DFT results

With phonons alone in r2SCAN, at 300 K, we obtain for Ti2CSe (space group P63/mmc) an electronic mean free path ℓ at T = 300 K from r²SCAN, with any spin–orbit coupling correction included of 14.7 nm and a phonon contribution to the electrical resistivity at 300 K of 22.07 μΩ cm.
Calculations on TcAl (space group #129) with phonons alone in r2SCAN, at 300 K yield an electronic mean free path ℓ at T = 300 K from r²SCAN, with any spin–orbit coupling correction included of 28.5 nm and a phonon contribution to the electrical resistivity at 300 K of 24.01 μΩ cm.
With the Boltzmann equation for a metal (on r2SCAN's electron-phonon coupling, with PBEsol's spin-orbit correction), we obtain for YHf2N3 (space group I4/mmm) an electronic mean free path ℓ at T = 300 K from r²SCAN, with any spin–orbit coupling correction included of 5.9 nm, a phonon-limited electrical resistivity at 300 K (r2SCAN, including any spin-orbit correction) of 19.45 μΩ cm, a Drude relaxation time at 300 K (r2SCAN, with any spin-orbit correction) of 5.7 fs, a resistivity anisotropy ρ_max/ρ_min of 1.17 and a smallest principal value of the phonon-limited resistivity tensor at 300 K of 17.55 μΩ cm.
Calculations on V₂SnC MAX phase with the Boltzmann equation for a metal (on r2SCAN's electron-phonon coupling, with PBEsol's spin-orbit correction) yield an electronic mean free path ℓ at T = 300 K from r²SCAN, with any spin–orbit coupling correction included of 4.5 nm, a phonon contribution to the electrical resistivity at 300 K of 25.15 μΩ cm, a ρ(300 K) for 8 nm × 8 nm wire (r2SCAN, SOC-corrected where applicable) of 28.6 μΩ cm, a Drude relaxation time at 300 K (r2SCAN, with any spin-orbit correction) of 8.7 fs, a resistivity along the most resistive direction divided by that along the least resistive (r²SCAN, any spin-orbit correction included) of 2.27 and a phonon-limited resistivity at 300 K along the most conductive direction (r2SCAN, with any spin-orbit correction) of 20.46 μΩ cm.
With phonons alone in r2SCAN, at 300 K, we obtain for YMg₃Rh (space group #11) an electronic mean free path ℓ at T = 300 K from r²SCAN, with any spin–orbit coupling correction included of 10.4 nm and a phonon contribution to the electrical resistivity at 300 K of 20.34 μΩ cm.
Calculations on Er₂Mg₂Rh (space group #139) with phonons alone in r2SCAN, at 300 K yield an electronic mean free path ℓ at T = 300 K from r²SCAN, with any spin–orbit coupling correction included of 9.8 nm and a phonon-limited electrical resistivity at 300 K (r2SCAN, including any spin-orbit correction) of 16.79 μΩ cm.
With the Boltzmann equation for a metal (on r2SCAN's electron-phonon coupling, with PBEsol's spin-orbit correction), we obtain for Hf₂MoSi₂ (space group #127) an electronic mean free path ℓ at T = 300 K from r²SCAN, with any spin–orbit coupling correction included of 7.5 nm, a phonon-limited electrical resistivity at 300 K (r2SCAN, including any spin-orbit correction) of 51.17 μΩ cm, a ρ(300 K) for 8 nm × 8 nm wire (r2SCAN, SOC-corrected where applicable) of 88.2 μΩ cm, a Drude relaxation time at 300 K (r2SCAN, with any spin-orbit correction) of 17.6 fs, a resistivity anisotropy ρ_max/ρ_min of 1.12 and a smallest principal value of the phonon-limited resistivity tensor at 300 K of 49.30 μΩ cm.
Calculations on Sc₃Hf₂N₄ (space group #12) with the Boltzmann equation for a metal (on r2SCAN's electron-phonon coupling, with PBEsol's spin-orbit correction) yield an electronic mean free path ℓ at T = 300 K from r²SCAN, with any spin–orbit coupling correction included of 5.1 nm, a phonon-limited electrical resistivity at 300 K (r2SCAN, including any spin-orbit correction) of 55.12 μΩ cm, a ρ(300 K) for 8 nm × 8 nm wire (r2SCAN, SOC-corrected where applicable) of 69.8 μΩ cm, a Drude relaxation time at 300 K (r2SCAN, with any spin-orbit correction) of 10.6 fs, a resistivity along the most resistive direction divided by that along the least resistive (r²SCAN, any spin-orbit correction included) of 1.48 and a phonon-limited resistivity at 300 K along the most conductive direction (r2SCAN, with any spin-orbit correction) of 46.68 μΩ cm.
With the Boltzmann equation for a metal (on r2SCAN's electron-phonon coupling, with PBEsol's spin-orbit correction), we obtain for Ba10Bi4O3 (space group I4/mmm) an electronic mean free path ℓ at T = 300 K from r²SCAN, with any spin–orbit coupling correction included of 3.8 nm, a phonon contribution to the electrical resistivity at 300 K of 129.03 μΩ cm, a ρ(300 K) for 8 nm × 8 nm wire (r2SCAN, SOC-corrected where applicable) of 121.0 μΩ cm, a Drude relaxation time at 300 K (r2SCAN, with any spin-orbit correction) of 10.2 fs, a resistivity along the most resistive direction divided by that along the least resistive (r²SCAN, any spin-orbit correction included) of 5.69 and a phonon-limited resistivity at 300 K along the most conductive direction (r2SCAN, with any spin-orbit correction) of 93.57 μΩ cm.
With phonons alone in r2SCAN, at 300 K, we obtain for TiP-type ZrAs an electronic mean free path ℓ at T = 300 K from r²SCAN, with any spin–orbit coupling correction included of 7.7 nm and a phonon-limited electrical resistivity at 300 K (r2SCAN, including any spin-orbit correction) of 36.77 μΩ cm.
Calculations on CoCu₃Al₆ (space group #156) with phonons alone in r2SCAN, at 300 K yield an electronic mean free path ℓ at T = 300 K from r²SCAN, with any spin–orbit coupling correction included of 29.5 nm and a phonon contribution to the electrical resistivity at 300 K of 6.41 μΩ cm.
Calculations on α-MoSi2 (space group I4/mmm) with phonons alone in r2SCAN, at 300 K yield an electronic mean free path ℓ at T = 300 K from r²SCAN, with any spin–orbit coupling correction included of 42.1 nm and a phonon-limited electrical resistivity at 300 K (r2SCAN, including any spin-orbit correction) of 14.59 μΩ cm.
With phonons alone in r2SCAN, at 300 K, we obtain for LaPd₂ (space group #63) an electronic mean free path ℓ at T = 300 K from r²SCAN, with any spin–orbit coupling correction included of 8.6 nm and a phonon-limited electrical resistivity at 300 K (r2SCAN, including any spin-orbit correction) of 26.94 μΩ cm.
Calculations on TaTe₃ (space group #63) with the Boltzmann equation for a metal (on r2SCAN's electron-phonon coupling, with PBEsol's spin-orbit correction) yield an electronic mean free path ℓ at T = 300 K from r²SCAN, with any spin–orbit coupling correction included of 4.8 nm, a phonon-limited electrical resistivity at 300 K (r2SCAN, including any spin-orbit correction) of 65.18 μΩ cm, a ρ(300 K) for 8 nm × 8 nm wire (r2SCAN, SOC-corrected where applicable) of 39.2 μΩ cm, a Drude relaxation time at 300 K of 9.2 fs, a resistivity along the most resistive direction divided by that along the least resistive (r²SCAN, any spin-orbit correction included) of 15.39 and a phonon-limited resistivity at 300 K along the most conductive direction (r2SCAN, with any spin-orbit correction) of 30.75 μΩ cm.
With phonons alone in r2SCAN, at 300 K, we obtain for Ti₄AgIn (space group #65) an electronic mean free path ℓ at T = 300 K from r²SCAN, with any spin–orbit coupling correction included of 6.8 nm and a phonon contribution to the electrical resistivity at 300 K of 35.05 μΩ cm.
Calculations on SmCu₄P₂ (space group #136) with phonons alone in r2SCAN, at 300 K yield an electronic mean free path ℓ at T = 300 K from r²SCAN, with any spin–orbit coupling correction included of 10.3 nm and a phonon contribution to the electrical resistivity at 300 K of 19.99 μΩ cm.
Calculations on Zr8N5 (space group P-4m2) with phonons alone in r2SCAN, at 300 K yield an electronic mean free path ℓ at T = 300 K from r²SCAN, with any spin–orbit coupling correction included of 4.4 nm and a phonon contribution to the electrical resistivity at 300 K of 55.62 μΩ cm.
Calculations on Ti₃Ga₃C (space group #227) with phonons alone in r2SCAN, at 300 K yield an electronic mean free path ℓ at T = 300 K from r²SCAN, with any spin–orbit coupling correction included of 2.4 nm and a phonon-limited electrical resistivity at 300 K (r2SCAN, including any spin-orbit correction) of 120.62 μΩ cm.
With phonons alone in r2SCAN, at 300 K, we obtain for ScO (space group Pmmn) an electronic mean free path ℓ at T = 300 K from r²SCAN, with any spin–orbit coupling correction included of 8.7 nm and a phonon-limited electrical resistivity at 300 K (r2SCAN, including any spin-orbit correction) of 41.00 μΩ cm.
With the Boltzmann equation for a metal (on r2SCAN's electron-phonon coupling, with PBEsol's spin-orbit correction), we obtain for TiTaC2 (space group P4/mmm) an electronic mean free path ℓ at T = 300 K from r²SCAN, with any spin–orbit coupling correction included of 6.4 nm, a phonon-limited electrical resistivity at 300 K (r2SCAN, including any spin-orbit correction) of 15.41 μΩ cm, a ρ(300 K) for 8 nm × 8 nm wire (r2SCAN, SOC-corrected where applicable) of 19.6 μΩ cm, a Drude relaxation time at 300 K (r2SCAN, with any spin-orbit correction) of 7.9 fs, a resistivity anisotropy ρ_max/ρ_min of 1.08 and a smallest principal value of the phonon-limited resistivity tensor at 300 K of 14.61 μΩ cm.
Calculations on Sc₂N (space group #166) with phonons alone in r2SCAN, at 300 K yield an electronic mean free path ℓ at T = 300 K from r²SCAN, with any spin–orbit coupling correction included of 4.5 nm and a phonon-limited electrical resistivity at 300 K (r2SCAN, including any spin-orbit correction) of 32.04 μΩ cm.
Calculations on Nb₂MoRu (space group #225) with phonons alone in r2SCAN, at 300 K yield an electronic mean free path ℓ at T = 300 K from r²SCAN, with any spin–orbit coupling correction included of 16.7 nm and a phonon-limited electrical resistivity at 300 K (r2SCAN, including any spin-orbit correction) of 11.35 μΩ cm.
With the Boltzmann equation for a metal (on r2SCAN's electron-phonon coupling, with PBEsol's spin-orbit correction), we obtain for YPt₂In (space group #194) an electronic mean free path ℓ at T = 300 K from r²SCAN, with any spin–orbit coupling correction included of 6.2 nm, a phonon-limited electrical resistivity at 300 K (r2SCAN, including any spin-orbit correction) of 27.70 μΩ cm, a ρ(300 K) for 8 nm × 8 nm wire (r2SCAN, SOC-corrected where applicable) of 38.8 μΩ cm, a Drude relaxation time at 300 K (r2SCAN, with any spin-orbit correction) of 9.0 fs, a resistivity anisotropy ρ_max/ρ_min of 1.49 and a smallest principal value of the phonon-limited resistivity tensor at 300 K of 24.68 μΩ cm.
With phonons alone in r2SCAN, at 300 K, we obtain for Ag₂In (space group #15) an electronic mean free path ℓ at T = 300 K from r²SCAN, with any spin–orbit coupling correction included of 15.4 nm and a phonon-limited electrical resistivity at 300 K (r2SCAN, including any spin-orbit correction) of 7.21 μΩ cm.
With the Boltzmann equation for a metal (on r2SCAN's electron-phonon coupling, with PBEsol's spin-orbit correction), we obtain for HfRe (space group #221) an electronic mean free path ℓ at T = 300 K from r²SCAN, with any spin–orbit coupling correction included of 12.4 nm, a phonon-limited electrical resistivity at 300 K (r2SCAN, including any spin-orbit correction) of 6.41 μΩ cm, a ρ(300 K) for 8 nm × 8 nm wire (r2SCAN, SOC-corrected where applicable) of 15.6 μΩ cm, a Drude relaxation time at 300 K of 13.89 fs, a resistivity along the most resistive direction divided by that along the least resistive (r²SCAN, any spin-orbit correction included) of 1.00 and a phonon-limited resistivity at 300 K along the most conductive direction (r2SCAN, with any spin-orbit correction) of 6.41 μΩ cm.
Calculations on Ta₂CrB₂ (space group #127) with the Boltzmann equation for a metal (on r2SCAN's electron-phonon coupling, with PBEsol's spin-orbit correction) yield an electronic mean free path ℓ at T = 300 K from r²SCAN, with any spin–orbit coupling correction included of 9.9 nm, a phonon-limited electrical resistivity at 300 K (r2SCAN, including any spin-orbit correction) of 38.78 μΩ cm, a ρ(300 K) for 8 nm × 8 nm wire (r2SCAN, SOC-corrected where applicable) of 47.7 μΩ cm, a Drude relaxation time at 300 K of 24.8 fs, a resistivity along the most resistive direction divided by that along the least resistive (r²SCAN, any spin-orbit correction included) of 1.32 and a phonon-limited resistivity at 300 K along the most conductive direction (r2SCAN, with any spin-orbit correction) of 32.56 μΩ cm.
With phonons alone in r2SCAN, at 300 K, we obtain for YZrN₂ (space group #166) an electronic mean free path ℓ at T = 300 K from r²SCAN, with any spin–orbit coupling correction included of 9.0 nm and a phonon contribution to the electrical resistivity at 300 K of 13.77 μΩ cm.
With the Boltzmann equation for a metal (on r2SCAN's electron-phonon coupling, with PBEsol's spin-orbit correction), we obtain for beta-WB (space group #63) an electronic mean free path ℓ at T = 300 K from r²SCAN, with any spin–orbit coupling correction included of 5.8 nm, a phonon-limited electrical resistivity at 300 K (r2SCAN, including any spin-orbit correction) of 14.37 μΩ cm, a ρ(300 K) for 8 nm × 8 nm wire (r2SCAN, SOC-corrected where applicable) of 19.5 μΩ cm, a Drude relaxation time at 300 K (r2SCAN, with any spin-orbit correction) of 6.5 fs, a resistivity anisotropy ρ_max/ρ_min of 1.52 and a smallest principal value of the phonon-limited resistivity tensor at 300 K of 12.29 μΩ cm.
With phonons alone in r2SCAN, at 300 K, we obtain for ZrNb5C6 (space group C2/m) an electronic mean free path ℓ at T = 300 K from r²SCAN, with any spin–orbit coupling correction included of 3.5 nm and a phonon contribution to the electrical resistivity at 300 K of 28.51 μΩ cm.
With the Boltzmann equation for a metal (on r2SCAN's electron-phonon coupling, with PBEsol's spin-orbit correction), we obtain for CuZn₃Te₄ (space group #215) an electronic mean free path ℓ at T = 300 K from r²SCAN, with any spin–orbit coupling correction included of 9.0 nm, a phonon-limited electrical resistivity at 300 K (r2SCAN, including any spin-orbit correction) of 37.40 μΩ cm, a ρ(300 K) for 8 nm × 8 nm wire (r2SCAN, SOC-corrected where applicable) of 57.8 μΩ cm, a Drude relaxation time at 300 K (r2SCAN, with any spin-orbit correction) of 18.3 fs, a resistivity anisotropy ρ_max/ρ_min of 1.00 and a smallest principal value of the phonon-limited resistivity tensor at 300 K of 37.40 μΩ cm.
With phonons alone in r2SCAN, at 300 K, we obtain for Zr₆ON₂ (space group #58) an electronic mean free path ℓ at T = 300 K from r²SCAN, with any spin–orbit coupling correction included of 1.8 nm and a phonon-limited electrical resistivity at 300 K (r2SCAN, including any spin-orbit correction) of 140.96 μΩ cm.
Calculations on BiIn₄Te₃ (space group #139) with the Boltzmann equation for a metal (on r2SCAN's electron-phonon coupling, with PBEsol's spin-orbit correction) yield an electronic mean free path ℓ at T = 300 K from r²SCAN, with any spin–orbit coupling correction included of 6.5 nm, a phonon-limited electrical resistivity at 300 K (r2SCAN, including any spin-orbit correction) of 24.67 μΩ cm, a ρ(300 K) for 8 nm × 8 nm wire (r2SCAN, SOC-corrected where applicable) of 34.6 μΩ cm, a Drude relaxation time at 300 K (r2SCAN, with any spin-orbit correction) of 6.3 fs, a resistivity along the most resistive direction divided by that along the least resistive (r²SCAN, any spin-orbit correction included) of 1.19 and a phonon-limited resistivity at 300 K along the most conductive direction (r2SCAN, with any spin-orbit correction) of 23.35 μΩ cm.